## PdSi (palladium monosilicide) (space group P2$_{1}$3), Ge$_{\mathrm{Si}}$, substituted fraction x = 1/16
r2SCAN+rVV10 results
remark: doubtful: it includes the strain energy of another functional's geometry
energy of substitution: 0.0 eV

## beta-indium monoselenide (space group P6$_{3}$/mmc), sheet, 2-layer
PBE+D3(BJ) results
IP: 5.7 eV

## WGeSi(1 1 0) (space group I4mm), d$_{slab}$ = 6.9 Å
DFT-PBE results
remark: doubtful: it includes the strain energy of another functional's geometry
γ$_{surf}$: 1.9 J m⁻²

## SnSi2Ge3 (space group I-4m2), (100) surface, 8.2 Å film, hydrogen-capped
DFT-PBEsol results
remark: doubtful: it includes the strain energy of another functional's geometry
surface energy γ relative to the bulk crystal and gas-phase H$_{2}$: 0.282 J m⁻²

## AlCuTi$_{2}$ (space group Pmmm)
WC results
remark: doubtful: it includes the strain energy of another functional's geometry
ΔH$_{f}$: -0.2 eV per atom

## ScSi$_{2}$NbO$_{8}$ (space group I-4m2), In$_{\mathrm{Si}}$ (site 2 of 2), substituted fraction x = 1/6
SevenNet-0+D3(BJ) (machine-learned potential) results
energy of substitution: 6.9 eV

## Ga$_{2}$Pt$_{2}$Y(1 0 0) (space group I4/mmm), d$_{slab}$ = 8.3 Å
PET-OMAD-S (machine-learned potential) results
γ$_{surf}$: 1.4 J m⁻²

## hcp Y (space group P63/mmc), (10-10) surface, 12.5 Å film
rVV10 results
work function Φ: 3.5 eV
experiment: Y (hcp, P63/mmc): work function = 3.1 eV (polycrystal)

## In2SeS (space group P63mc), sheet, 2 layers
PBE+D3 results
remark: doubtful
IP: 6.0 eV

## CaF2-type cobalt disilicide(1 1 1), d$_{slab}$ = 15.3 Å
DFT-r2SCAN results
γ$_{surf}$: 1.7 J m⁻²

## W$_{2}$CO(11-20) (space group P3m1), d$_{slab}$ = 4.4 Å
DFT-PBEsol results
mean NN distance: 1.967 angstrom
geometric slab thickness excluding atomic radii: 3.377 angstrom
minimum interatomic distance: 1.939 angstrom

## BiSbSe2Te (space group P2/m)
DFT (LDA) results
V/N: 28 Å³ per atom

## CuCo$_{9}$ (space group Amm2)
DFT-PBE results
density of states within about 0.2 eV of the Fermi energy: 0.790 states/eV per atom
spin polarisation in the vicinity of the Fermi level: -59.10 %
maximum local spin moment: 1.691 μ_B

## NbTaLi$_{2}$O$_{6}$ (space group R3)
GW (G0W0@PBEsol) results
theoretical band-gap energy: 5.1 eV

## HfCaO$_{2}$F$_{2}$(11-20) (space group R3m), d$_{slab}$ = 7.3 Å
DFT (LDA) results
IP: 6.3 eV

## In$_{2}$NP(11-20) (space group P3m1), d$_{slab}$ = 9.7 Å
DFT-PBE results
E$_{vac}$ − E$_{CBM}$: 4.7 eV